PET-MAD, by classical dynamics predicts that Cd5Cu4Hg2S9 (space group #5) (element: Cu, temperature: 600, vacancies: 0) has an E_a for Cu diffusion (perfect crystal, uMLIP-MD) of 0.23 eV.
PET-MAD, by classical dynamics gives Cu2GeS4Zr (space group #12) (element: Cu, temperature: 600, vacancies: 0) an E_a for Cu diffusion (perfect crystal, uMLIP-MD) of 0.30 eV.
PET-MAD, by classical dynamics gives Cs2Cu7Se6 (space group #155) (element: Cu, temperature: 600, vacancies: 0) an E_a for Cu diffusion (perfect crystal, uMLIP-MD) of 0.49 eV.
PET-MAD, by classical dynamics predicts that Cu2ZnSc2S5 (space group R3m) (element: Cu, temperature: 600, vacancies: 0) (remark: the mean slope of a curved Arrhenius plot) has an E_a for Cu diffusion (perfect crystal, uMLIP-MD) of 0.42 eV.